We ran hybrid DFT (HSE06) on Ta on Si's site in β-Si3N4 (space group P63/m) (charge 0, spin 1/2, about Cs symmetry, nucleus: Si with 4 N at 1.69 to 1.77 Å, 2.97 Å from the atom with the most spin) (remark: the isotropic part lacks core polarization) and found that its ²⁹Si A-tensor principal component of least magnitude is -42.8 MHz, its intermediate-magnitude principal value of the ²⁹Si hyperfine tensor is -43.4 MHz and its largest-magnitude principal value of the ²⁹Si hyperfine tensor is -47.1 MHz.
We ran a collision-limit estimate on ωB97M-V//PBE0-D3(BJ) on the gas-phase reaction In(NH2)(NMe2)2 → In(NMe2)2 + NH2 (remark: not checked against measurements) and found that its upper limit of log10 k∞ (k∞ in s⁻¹) at 200 °C is -15.5, its upper limit of log10 k∞ (k∞ in s⁻¹) at 300 °C is -9.7 and its upper limit of log10 k∞ (k∞ in s⁻¹) at 400 °C is -5.7.
We ran B2GP-PLYP-D3(BJ)//ωB97X-D3(BJ) on gaseous VO(OH) (name: hydroxooxovanadium) (remark: the singlet is spin-contaminated, so the true gap is probably about twice this) and found that its singlet–triplet electronic energy gap (E_S − E_T) is 0.34 eV.
We ran r2SCAN+rVV10 on r2SCAN geometries on one impact of a neutral 25 eV Ar atom on rearranged form of amorphous SiO2 with F (incident along the normal, on a line that passes 0.56 Å from F 1.4 Å below the top and 0.92 Å from Si 2.3 Å below the top, slab at 0 K) (remark: not checked against measurements; one trajectory, not a mean; a learned potential made the glass) and found that its reaction energy for initial slab + free projectile → relaxed slab + outgoing species at rest is 3.62 eV.